Simulation summary

At the DFT-PBEsol level, IrPtSi$_2$ [Pmn2$_1$] shows a mean density of states in a window of roughly ±0.2 eV centred on E$_F$ of 0.132 states/eV per atom.
According to WC, HfN [P6$_3$mc] has a mean density of states in a window of roughly ±0.2 eV centred on E$_F$ of 0.673 states/eV per atom and an average band velocity magnitude at E$_F$ of 4.265 10⁵ m/s.
At the DFT-PBE level, CoBi2GeO6 [R3] (-2.25% biaxial strain in the (0001) plane) shows a mean density of states in a window of roughly ±0.2 eV centred on E$_F$ of 0.629 states/eV per atom, a spin polarization near the Fermi level of -99.92 % and a maximum atom-resolved spin moment of 2.480 μ_B.
At the DFT-PBE level, SrCaHfIrO$_6$ [I$\bar{4}$] shows a mean density of states in a window of roughly ±0.2 eV centred on E$_F$ of 0.465 states/eV per atom, a spin polarization near the Fermi level of -41.49 % and a maximum atom-resolved spin moment of 0.421 μ_B.
At the rSCAN level, D022 VNi$_3$ (external pressure of 6 GPa) shows a mean density of states in a window of roughly ±0.2 eV centred on E$_F$ of 0.597 states/eV per atom and an average band velocity magnitude at E$_F$ of 2.986 10⁵ m/s.
At the DFT-PBE level, η-Cu$_2$In [P6$_3$/mmc] shows a mean density of states in a window of roughly ±0.2 eV centred on E$_F$ of 0.183 states/eV per atom.
According to DFT-PBE, a 2D sheet of HfMoSe2Te2 has a mean density of states in a window of roughly ±0.2 eV centred on E$_F$ of 0.580 states/eV per atom.
At the DFT (LDA) level, Li$_6$CoPb$_2$ [P$\bar{6}$2m] shows a mean density of states in a window of roughly ±0.2 eV centred on E$_F$ of 0.674 states/eV per atom, a spin polarization near the Fermi level of -57.74 % and a maximum atom-resolved spin moment of 1.265 μ_B.
At the DFT-PBE level, MnPtCo$_2$Ni$_4$ [Pmm2] shows a mean density of states in a window of roughly ±0.2 eV centred on E$_F$ of 1.469 states/eV per atom, a spin polarization near the Fermi level of -19.00 % and a maximum atom-resolved spin moment of 2.637 μ_B.
According to DFT-PBE, L1₁-ordered CuPt (remark: doubtful) has a mean density of states in a window of roughly ±0.2 eV centred on E$_F$ of 0.414 states/eV per atom.
At the DFT-r2SCAN level, Mg$_2$Co$_3$Ni$_3$C$_2$ [P4mm] shows a mean density of states in a window of roughly ±0.2 eV centred on E$_F$ of 0.590 states/eV per atom.
At the DFT-PBEsol level, CuAl$_2$B$_6$ [C2/m] (-3.6% biaxial strain parallel to (001), zero out-of-plane strain) shows a mean density of states in a window of roughly ±0.2 eV centred on E$_F$ of 0.169 states/eV per atom and a ⟨σ$_∥$⟩ (tension positive) of -20.30 GPa.